Computed values

Formula  Space group  Theory  Result
triclinic LiBiCuO3  P-1, No. 2  r2SCAN shifted to the HSE06 gap  refractive index at 589 nm (at 47° from b) 2.02; refractive index at 589 nm (at 32° from c) 2.23; refractive index at 589 nm (along a) 2.65
tetragonal MgHgSe2  I-42d, No. 122  r2SCAN+rVV10  electrons per atom (filled shells, Hg 5d) 10; band centre from the valence band top (filled shells, Hg 5d) -6.08 eV; electrons per atom (filled shells, Se 4p) 5.2; band centre from the valence band top (filled shells, Se 4p) -1.90 eV
monoclinic Ca2AgSn2  C2/m, No. 12  DFT (r2SCAN)  elastic constant (C11) 82.8 GPa; elastic constant (C12) 28.3 GPa; elastic constant (C13) 30.7 GPa; elastic constant (C22) 96.2 GPa; elastic constant (C23) 32.7 GPa; elastic constant (C33) 81.0 GPa
orthorhombic Ba2ErCu3O7  Pmmm, No. 47  DFT (r2SCAN)  states at the Fermi level per eV per atom of its element (Ba 5d) 0.015; states at the Fermi level per eV per atom of its element (Er 5d) 0.009; states at the Fermi level per eV per atom of its element (Cu 3d) 0.32; states at the Fermi level per eV per atom of its element (O 2p) 0.19
K3Cu2FeF9  P-3m1  hybrid DFT (HSE06)  computed least direct gap 1.80 eV
orthorhombic MnSAt  Pmmn, No. 59  r2SCAN+rVV10  states at Fermi level with spin-orbit coupling 0.39 per eV per atom
monoclinic Ag5SnSe5  C2/m, No. 12  DFT (r2SCAN)  formation energy -0.15 eV per atom
orthorhombic YPtGe  Pnma, No. 62  DFT (r2SCAN)  bulk modulus 131 GPa
monoclinic K2PaUSe4  P2/m, No. 10  r2SCAN+rVV10  net magnetic moment 0.00 μB per atom
ScIrCuSn  F-43m  DFT (r2SCAN)  electrons per atom (filled shells, Sc 3d) 2.0; band centre from the Fermi level (filled shells, Sc 3d) -2.53 eV; electrons per atom (filled shells, Ir 5d) 8.2; band centre from the Fermi level (filled shells, Ir 5d) -2.72 eV; electrons per atom (filled shells, Cu 3d) 9.7; band centre from the Fermi level (filled shells, Cu 3d) -3.37 eV
triclinic C18H20N4O4  P1, No. 1  r2SCAN+rVV10  shear modulus 6.2 GPa; Young's modulus 16.5 GPa; Poisson ratio 0.33; density 1.47 g/cm³; hydrostatic bulk modulus 15.4 GPa; universal anisotropy index 2.7
tetragonal HfVGa  P4/nmm, No. 129  DFT (r2SCAN)  states at Fermi level with spin-orbit coupling 0.77 per eV per atom
triclinic AgNi(SO4)2  P-1, No. 2  r2SCAN+U  net magnetic moment 0.00 μB per atom
Fr2PbCl4  I4/mmm  r2SCAN+rVV10  hole mass (in the ab plane) 0.24 m_e
Cr4Ni15Zn  P4/mmm  DFT (r2SCAN)  volume 11.0 Å³ per atom
monoclinic RbBa2TeO6  P2_1/c, No. 14  DFT (r2SCAN)  volume 17.8 Å³ per atom